gaseous IrCl2Br, name: bromodichloroiridium by ωB97X-D3(BJ) -> Hirshfeld charge on the Ir atom 0.24 e, Hirshfeld charge on each Cl atom -0.10 e, Hirshfeld charge on the Br atom -0.05 e, Hirshfeld spin population on the Ir atom 1.36, Hirshfeld spin population on each Cl atom 0.26, Hirshfeld spin population on the Br atom 0.13
gaseous IrMeF3, name: trifluoro(methyl)iridium by ωB97X-D3(BJ) (remark: a ground state's spin is unsure) -> Hirshfeld charge on the Ir atom 0.60 e, Hirshfeld charge on the methyl ligand 0.00 e, least positive Hirshfeld charge on one F atom -0.24 e, most positive Hirshfeld charge on one F atom -0.18 e, Hirshfeld spin population on the Ir atom 2.16, Hirshfeld spin population on the methyl ligand 0.15
gaseous Ir(CNMe)⁺, triplet, cation of: (methyl isocyanide)iridium by ωB97X-D3(BJ) -> Hirshfeld charge on the Ir atom 0.62 e, Hirshfeld charge on the methyl isocyanide ligand 0.38 e, Hirshfeld spin population on the Ir atom 1.97, Hirshfeld spin population on the methyl isocyanide ligand 0.03
gaseous Ir(iPr-amd), name: (N,N'-diisopropylacetamidinato)iridium by ωB97X-D3(BJ) -> Hirshfeld charge on the Ir atom -0.06 e, Hirshfeld charge on the N,N'-diisopropylacetamidinato ligand 0.06 e
gaseous IrFCl3⁻, triplet, anion of: trichlorofluoroiridium by ωB97X-D3(BJ) -> Hirshfeld charge on the Ir atom 0.22 e, Hirshfeld charge on the F atom -0.32 e, Hirshfeld charge on each Cl atom -0.30 e, Hirshfeld spin population on the Ir atom 1.55, Hirshfeld spin population on the F atom 0.10, Hirshfeld spin population on each Cl atom 0.12
gaseous Ir(EtCp), name: (ethylcyclopentadienyl)iridium by ωB97X-D3(BJ) -> Hirshfeld charge on the Ir atom 0.04 e, Hirshfeld charge on the ethylcyclopentadienyl ligand -0.04 e, Hirshfeld spin population on the Ir atom 1.60, Hirshfeld spin population on the ethylcyclopentadienyl ligand 0.40
gaseous IrFCl2, name: dichlorofluoroiridium by ωB97X-D3(BJ) -> Hirshfeld charge on the Ir atom 0.37 e, Hirshfeld charge on the F atom -0.20 e, least positive Hirshfeld charge on one Cl atom -0.09 e, most positive Hirshfeld charge on one Cl atom -0.08 e, Hirshfeld spin population on the Ir atom 1.43, Hirshfeld spin population on the F atom 0.20
gaseous IrCp(CO)(NCMe)⁺, doublet, cation of: (acetonitrile)(carbonyl)(cyclopentadienyl)iridium by ωB97X-D3(BJ) -> Hirshfeld charge on the Ir atom 0.21 e, Hirshfeld charge on the cyclopentadienyl ligand 0.36 e, Hirshfeld charge on the carbonyl ligand 0.10 e, Hirshfeld charge on the acetonitrile ligand 0.33 e, Hirshfeld spin population on the Ir atom 0.54, Hirshfeld spin population on the cyclopentadienyl ligand 0.28
gaseous IrHF⁺, triplet, cation of: fluorohydridoiridium by ωB97X-D3(BJ) -> Hirshfeld charge on the Ir atom 0.96 e, Hirshfeld charge on the H atom 0.09 e, Hirshfeld charge on the F atom -0.05 e, Hirshfeld spin population on the Ir atom 1.81, Hirshfeld spin population on the H atom 0.00, Hirshfeld spin population on the F atom 0.20
gaseous IrF2Cl, name: chlorodifluoroiridium by ωB97X-D3(BJ) -> Hirshfeld charge on the Ir atom 0.47 e, Hirshfeld charge on each F atom -0.19 e, Hirshfeld charge on the Cl atom -0.08 e, Hirshfeld spin population on the Ir atom 1.49, Hirshfeld spin population on each F atom 0.20, Hirshfeld spin population on the Cl atom 0.11
gaseous IrH(PF3)2⁺, doublet, cation of: hydridobis(trifluorophosphine)iridium by ωB97X-D3(BJ) -> Hirshfeld charge on the Ir atom 0.27 e, Hirshfeld charge on the H atom 0.04 e, Hirshfeld charge on each trifluorophosphine ligand 0.35 e, Hirshfeld spin population on the Ir atom 0.97, Hirshfeld spin population on the H atom 0.00, Hirshfeld spin population on each trifluorophosphine ligand 0.01
gaseous IrH(CO), name: carbonylhydridoiridium by ωB97X-D3(BJ) -> Hirshfeld charge on the Ir atom 0.07 e, Hirshfeld charge on the H atom -0.01 e, Hirshfeld charge on the carbonyl ligand -0.05 e